According to TASK, O substituting for S near the interface of amorphous HfO2 on single-layer MoS2 (2.1 Å into the 2D MoS2 monolayer from interface 1, 3 Mo nearest neighbours) (remark: one site in one model; shallow levels aren't counted) has a charge state of lowest formation energy for E_F from E_v to E_c of monolayer MoS2 of 0.00 e.